DFT results

WSe3 in Pm-3m / r2SCAN+rVV10 (remark: doubtful: it includes the strain energy of another functional's geometry) / relative energy vs. the P4/mbm polymorph 249.4 meV atom⁻¹
LaFeO3 in Imma / HSE06 (remark: doubtful: it includes the strain energy of another functional's geometry) / relative energy vs. the P4/mbm polymorph -34.41 meV atom⁻¹